Simulation summary

HSE06-D3//r²SCAN+rVV10 predicts that SiCl4 adsorbed on the clean adatom–rest-atom reconstructed Si(111)-(2×2) surface (intact molecule, surface coverage 0.65 nm^-2) (remark: the same calculation in r2SCAN+rVV10 missed its lab check; at best metastable, as a reacted form is lower in r2SCAN+rVV10) has an adsorption energy (negative if bound) of -0.67 eV.
r²SCAN+rVV10 gives TiCp2Cl2 adsorbed on α-cristobalite SiO2(101) with 4.9 single silanols per nm² (intact molecule, surface coverage 0.61 nm^-2) (remark: this method missed its lab check) an adsorption energy (negative if bound) of -0.95 eV.
rev-vdW-DF2//r²SCAN+rVV10 predicts that CF4 on rutile TiO2(110) with a chlorinated surface of 2.6 terminal and 2.6 bridging Cl per nm² (intact molecule, surface coverage 0.87 nm^-2) (remark: not checked against measurements; depends on the slab's thickness) has an adsorption energy (negative if bound) of -0.32 eV.
RPBE//rev-vdW-DF2 predicts that NO on the mixed cobalt/silicon-terminated CoSi2 (110) surface (remark: the same calculation in rev-vdW-DF2 missed its lab check) has an adsorption energy (negative if bound) of -1.78 eV and a formation energy (against NH3(g), H2O(g) and H2(g)) of 2.31 eV.
HSE06-D3//r²SCAN+rVV10 gives atomic H adsorbed on fluorinated monoclinic ZrO2(001), with 7.5 bridging F per nm² (adsorbate density 0.93 nm^-2) (remark: not checked against measurements) an adsorption energy (negative if bound) of -1.11 eV and an adsorption energy (against half a free H2 molecule) of 1.15 eV.
RPBE-D3//r²SCAN+rVV10 gives acetic acid adsorbed on amorphous HfO2 with 6.7 OH per nm² (intact molecule, surface coverage 0.84 nm^-2) (remark: not checked against measurements; one small patch, and a learned potential made the glass) an adsorption energy (negative if bound) of -1.01 eV.
RPBE-D3//r²SCAN+rVV10 predicts that FNO-adsorbed hydroxylated α-Al2O3 (0001) surface, 15.3 bridging OH groups/nm² (intact molecule, surface coverage 0.73 nm^-2) (remark: not checked against measurements) has an adsorption energy (negative if bound) of -0.56 eV.
rev-vdW-DF2 gives atomic fluorine on the bare Ag(111) surface (adsorbate density 0.87 nm^-2) (remark: the same calculation in r2SCAN+rVV10 missed its lab check) an adsorption energy (negative if bound) of -3.78 eV and an adsorption energy (against half a free F2 molecule) of -2.60 eV.
vdW-DF2 predicts that butanal adsorbed on bare Ru(0001) (intact molecule, surface coverage 0.99 nm^-2) (remark: the same calculation in r2SCAN+rVV10 missed its lab check) has an adsorption energy (negative if bound) of -0.67 eV.
RPBE//rev-vdW-DF2 predicts that N2H4 on the mixed nitrogen/titanium-terminated TiN (100) surface (remark: the same calculation in rev-vdW-DF2 missed its lab check) has an adsorption energy (negative if bound) of -0.27 eV and a formation energy (against NH3(g) and H2(g)) of 1.74 eV.
vdW-DF2 gives MgCp2 adsorbed on Mo(110), with half a layer of O in threefold hollows (2×1) (intact molecule, surface coverage 0.89 nm^-2) (remark: not checked against measurements; partly dissociated, with a bond stretched by over 18%) an adsorption energy (negative if bound) of -1.32 eV.
RPBE//rev-vdW-DF2 gives O2 on Rh(111) with 6.0 preadsorbed Cl atoms per nm² (1.01 nm² surface supercell) (remark: the same calculation in rev-vdW-DF2 missed its lab check on clean surfaces) an adsorption energy (negative if bound) of -0.48 eV.
ωB97M-V//r²SCAN+rVV10 predicts that N2H4 adsorbate on a clean MgO(100) substrate (intact molecule, surface coverage 0.71 nm^-2) has an adsorption energy (negative if bound) of -0.89 eV.
r²SCAN+rVV10 predicts that aniline adsorbed on bare GaN(10-10) (intact molecule, surface coverage 1.01 nm^-2) (remark: not checked against measurements) has an adsorption energy (negative if bound) of -2.03 eV.
HSE06-D3//r²SCAN+rVV10 predicts that atomic F adsorbed on diamond(111), with one H on each top C atom (coverage 1.14 per nm²) (remark: not checked against measurements; the program warned about an electronic state; the gap nearly closes, so it's sensitive to the cell and method; at best metastable, as a reacted form is lower in r2SCAN+rVV10) has an adsorption energy (negative if bound) of -0.90 eV and an adsorption energy (against half a free F2 molecule) of -0.12 eV.
RPBE//rev-vdW-DF2 predicts that HiPr-amd adsorbed on Ni-terminated δ-Ni2Si(100) (axes b < a < c) (HiPr-amd: N,N'-diisopropylacetamidine) (remark: the same calculation in rev-vdW-DF2 missed its lab check) has an adsorption energy (negative if bound) of -0.26 eV and a formation energy (against CH4(g), NH3(g) and H2(g)) of 7.99 eV.
r²SCAN+rVV10 predicts that BMe3 adsorbed on bare NiSi(010), in the setting Pnma, whose b is the shortest axis (intact molecule, surface coverage 0.89 nm^-2) (remark: not checked against measurements; the thin slab distorts; the surface is metastable, as it has a lower form) has an adsorption energy (negative if bound) of -0.66 eV.
rev-vdW-DF2 gives SiH2Cl2 adsorbed on bare C54-TiSi2(001) (coverage 0.64 per nm², intact) (remark: not checked against measurements; may include a relaxation of the slab itself; the thin slab distorts; the surface is metastable, as it has a lower form; at best metastable, as a reacted form is lower in r2SCAN+rVV10) an adsorption energy (negative if bound) of -1.30 eV.
RPBE//rev-vdW-DF2 gives SiCl3CH3 adsorbate on NbSi2(10-12), Si-terminated (remark: the same calculation in rev-vdW-DF2 missed its lab check) an adsorption energy (negative if bound) of 0.20 eV and a formation energy (against CH4(g), SiH4(g), HCl(g) and H2(g)) of -1.76 eV.
HSE06-D3//r²SCAN+rVV10 predicts that H2O adsorbed on Cl-terminated Ge(111), with one Cl on each top Ge atom (intact molecule, surface coverage 0.80 nm^-2) (remark: not checked against measurements) has an adsorption energy (negative if bound) of -0.12 eV.
rev-vdW-DF2//r²SCAN+rVV10 gives O2/monolayer MoS2, freestanding (intact molecule, surface coverage 0.72 nm^-2) (remark: not checked against measurements) an adsorption energy (negative if bound) of -0.09 eV.
optB88-vdW//rev-vdW-DF2 gives adsorbed WF3 on W(110) (remark: the same calculation in rev-vdW-DF2 missed its lab check) an adsorption energy (negative if bound) of -5.38 eV and a formation energy (against W(s), HF(g) and H2(g)) of -3.40 eV.
ωB97M-V//r²SCAN+rVV10 gives B2H6 on OH-terminated 4H-SiC(0001), all top-layer Si dangling bonds capped by OH (intact molecule, surface coverage 1.02 nm^-2) (remark: not checked against measurements; an idealized termination) an adsorption energy (negative if bound) of -0.28 eV.
vdW-DF2 predicts that NbCl5 adsorbate on a clean RuAl(110) substrate (intact molecule, surface coverage 1.00 nm^-2) (remark: the same calculation in r2SCAN+rVV10 missed its lab check; at best metastable, as a reacted form is lower in r2SCAN+rVV10) has an adsorption energy (negative if bound) of -2.21 eV.